Task: estimate the r2SCAN meta-GGA result for a tungsten substitutional on tantalum in Ta2CoAl3 (R-3m) (1 in 8).
Answer: lattice constant a 5.053 Å, lattice constant c 11.72 Å, mean distance from the doped site to its 16 nearest neighbours 2.929 Å and change in volume per atom -0.909 %

Task: estimate the r2SCAN meta-GGA result for a titanium substitutional on yttrium in YTaN2 (Pnma) (1 in 8).
Answer: lattice constant a 5.630 Å, lattice constant b 3.201 Å, lattice constant c 10.90 Å, mean distance from the doped site to its 7 nearest neighbours 2.363 Å and change in volume per atom -2.085 %

Q: What does r2SCAN meta-GGA give for Sc4InC2S (P-6m2)?
A: The lattice constant a is 3.399 Å and the lattice constant c is 13.63 Å.

Q: What does r2SCAN meta-GGA give for a tantalum substitutional on germanium in GeCu2O4 (Fddd) (1 in 4) (remark: not the ground state)?
A: The lattice constant a is 7.968 Å, the lattice constant b is 7.975 Å, the lattice constant c is 9.824 Å, the mean distance from the doped site to its 4 nearest neighbours is 1.865 Å and the change in volume per atom is 3.944 %.

Q: What does r2SCAN meta-GGA give for an aluminum substitutional on boron in Sc2Rh5GaB2 (P4/mbm) (1 in 8)?
A: The lattice constant a is 9.294 Å, the lattice constant c is 3.099 Å, the mean distance from the doped site to its 6 nearest neighbours is 2.353 Å and the change in volume per atom is 2.121 %.

Q: What does HSE06 hybrid DFT give for Ti2GeO6 (P42/mnm)?
A: The lattice constant a is 4.522 Å, the lattice constant c is 8.779 Å, the density is 4.890 g/cm³, the mean distance to the nearest neighbour is 1.900 Å and the shortest distance between two atoms is 1.878 Å.

Q: What does r2SCAN meta-GGA give for a germanium substitutional on antimony (next to 3 Pt) in Ba2PtCuSb2 (P-6m2) (1 in 8)?
A: The lattice constant a is 4.537 Å, the lattice constant c is 9.812 Å, the mean distance from the doped site to its 3 nearest neighbours is 2.448 Å and the change in volume per atom is -1.671 %.

Q: What does DFT (PBEsol) give for a gadolinium substitutional on niobium in Cr3Si-type Nb3Pt (1 in 24)?
A: The lattice constant a is 5.155 Å, the mean distance from the doped site to its 14 nearest neighbours is 3.050 Å and the change in volume per atom is 1.349 %.